Computed values

An interstitial H atom (Hᵢ) in ZnO was studied in r2SCAN, against HSE06's band edges, where its formation energy of interstitial H⁺ at the valence-band top equals -0.62 eV.

Within r2SCAN, Hf3Ir (space group I-42m) is found to have a volume of 20.1 Å³/atom.

oP10-CrB₄ was studied in r2SCAN, where its density equals 4.34 g/cm³, its energy above competing phases equals -61 meV/atom, its cohesive energy equals 5.92 eV/atom and its states at Fermi level equals 0.07 per eV per atom. Measurements on it find a density of 4.25 g/cm³ (orthorhombic).

hexagonal MnIr₃ (space group P6₃/mmc) was studied in r2SCAN, where its density equals 18.88 g/cm³, its energy above competing phases equals 54 meV/atom, its cohesive energy equals 6.35 eV/atom and its states at Fermi level equals 0.95 per eV per atom.